crystal  symmetry  functional  remark  energy difference ΔE with respect to the P2/m ordered configuration [meV atom⁻¹]
Nb2V2Pt  Cm  PET-MAD-S 1.6 (machine-learned potential)  -  -21.88
MnFe₂SiGe  Pm, no. 6  HSEsol  doubtful: it includes the strain energy of another functional's geometry  -0.720